Calculated properties

RuSi in Pm-3m, Pt on Ru's site
functional: PBEsol + defect scattering theory
remark: not checked against measurements; may not be converged with the cell's size; spin-orbit coupling would change it
residual resistivity per atomic percent in the dilute limit: 1.50 μΩ cm per at.%

rearranged form of α-cristobalite SiO2(101) with NH2, after replacing 3.7 NH2 per nm² by Cl, reaction NH2(surface) + 1/2 Cl2(g) → Cl(surface) + 1/2 N2(g) + H2(g), 1.63 nm² cell
functional: HSE06//r2SCAN+rVV10
remark: not checked against measurements; the surface is metastable, as it has a lower form
mean reaction energy between zero coverage and this coverage: -0.15 eV